Q: What does RPA@r2SCAN give for monoclinic Bi$_{2}$FInO$_{4}$ (C2/m, no. 12)?
A: The ΔH$_{f}$ is -1.66 eV/atom.

Q: What does GGA-PBEsol give for TiWNbC3 (P3m1)?
A: The ΔH$_{f}$ is -0.52 eV/atom.

Q: What does WC give for orthorhombic Ag$_{2}$AlCu (Imm2, no. 44) (remark: doubtful: it includes the strain energy of another functional's geometry)?
A: The ΔH$_{f}$ is -0.08 eV/atom.

Q: What does GGA-PBEsol give for tetragonal AlCu$_{4}$ScSiTi (P4/mmm, no. 123)?
A: The ΔH$_{f}$ is -0.35 eV/atom.

Task: estimate the HSE result for tetragonal Ag$_{2}$NiSi (I4/mmm, no. 139).
Answer: ΔH$_{f}$ 0.20 eV/atom

Task: estimate the PET-OMat-S (machine-learned potential) result for orthorhombic VZn$_{5}$ (Cmmm, no. 65).
Answer: ΔH$_{f}$ 0.00 eV/atom

Task: estimate the DFT-LDA result for rhombohedral GePt$_{2}$SiTi$_{2}$ (R3m, no. 160) (remark: doubtful: it includes the strain energy of another functional's geometry).
Answer: ΔH$_{f}$ -0.93 eV/atom

Task: estimate the PET-OMAD-S (machine-learned potential) result for La2AgZn3 (P-6m2) (remark: doubtful: it relaxed to a cell whose proportions differ from the given one's by over 8%).
Answer: ΔH$_{f}$ -0.34 eV/atom